First-principles data

X2 phase Y$_{2}$SiO$_{5}$, O monovacancy, site 8f at 0.09 0.5 0.14, in the growth that favours it most
functional: r2SCAN with HSE06 band edges
remark: further charges may be stable
formation energy with the Fermi level at midgap: 0.51 eV